First-principles data

compound  space group  method  remark  energy of mixing from Zr2InAs and Zr2InC in the R3m structure [meV/atom]
Zr₆In₃CAs₂  #8  optB86b-vdW  doubtful: it includes the strain energy of another functional's geometry  40.75